DFT results

[DFT-LDA] Hf2MnCo3 (space group R-3m): incompressibility = 222 GPa
[r2SCAN+D3(BJ)] α-KrF2 (space group I4/mmm), at 1 GPa: computed lowest direct bandgap = 3.635 eV
[SCAN] VPdAu (space group Pmmm), -2% uniaxial strain along [001]: density of electronic states g(E) within roughly 0.2 eV on either side of the Fermi level = 0.675 states/eV per atom
[DFT (r2SCAN)] ZrTa3CrN5 (space group R3m): heat of formation = -1.14 eV atom⁻¹
[PET-OMAD-S (machine-learned potential)] HgIn4As4S (space group R3m): heat of formation = -0.21 eV atom⁻¹
[MACE-MPA-0+D3(BJ) (machine-learned potential)] Ca3SiN3 (space group R-3): softest optical mode frequency at q = 0 (negative if unstable) = 154.2 cm⁻¹
[SCAN] Pd2CuGa (space group P4/mmm), -0.8% biaxial strain in the (001) plane: density of electronic states g(E) within roughly 0.2 eV on either side of the Fermi level = 0.182 states/eV per atom, Fermi velocity averaged over the Fermi surface = 6.192 10⁵ m/s
[DFT (PBEsol)] Pd5Au2Cu (space group I4/mmm), +2.25% uniaxial strain along [100], other dimensions held: computed bandgap = 0.00 eV
[SevenNet-l3i5 (machine-learned potential)] Cd2HgZn2Se5 (space group R3m): softest optical mode frequency at q = 0 (negative if unstable) = 21.70 cm⁻¹
[MS0] Cs4Au2PBi (space group Amm2): m_e* = 0.53 m0
[DFT (r2SCAN)] BaSrPCl (space group R3m): elastic stiffness coefficient c33 = 42.93 GPa, elastic stiffness coefficient c44 = 18.75 GPa, ν (Hill average) = 0.254, longitudinal acoustic velocity (polycrystalline average) = 3.915 km/s, v_t (polycrystal) = 2.247 km/s, Debye characteristic temperature from elastic data = 232.2 K
[DFT (r2SCAN)] La2NiVO6 (space group R-3), at 4.5 GPa (remark: doubtful: the run may have ended in a false, metastable or unconverged electronic or spin state): density of electronic states g(E) within roughly 0.2 eV on either side of the Fermi level = 0.466 states/eV per atom, spin polarization near E_F = -100 %